First-principles data

crystal  functional  remark  solute segregation energy from the preferred site in bulk iridium (negative for binding) [eV]
diffusion of Mn along the fcc Ir Σ5 (310)[001] symmetric tilt GB  r²SCAN  this method missed its lab check  -0.23